Calculated properties

According to r2SCAN+rVV10, the etch step (*O)SiF3 + HF(g) + NH3(g) → *OH + NH3(g) + SiF4(g) (HF breaking the last Si-O back bond, with NH3 as the proton's relay; once the site has reacted with 2 HF) on α-quartz SiO2(10-10) with 7.6 vicinal silanols per nm² (1.31 nm² cell) (remark: this method missed its lab check on barriers; a better way to the gas may need less; a higher saddle may lie on the way; a proton is already shared or passed in the adsorbed state) has an overall activation barrier including desorption (largest uphill energy difference from any state to a later one) of 1.74 eV.

According to HSE06-D3(BJ)//r2SCAN+rVV10, the reaction O-H* + Ga2Cl6 → O-Ga2Cl5* + HCl (first ligand exchange) on hydroxylated α-Al2O3(0001), with 15.3 bridging OH per nm² (1.37 nm² cell) (remark: r2SCAN+rVV10 missed its lab check on barriers; a barrierless path may exist; a higher saddle may lie on the way; other bonds change too; the path ends above the lowest product, and the step's own rise may be far lower) has an overall barrier height, largest energy difference between any state and a later, higher one, counting desorption of 1.44 eV.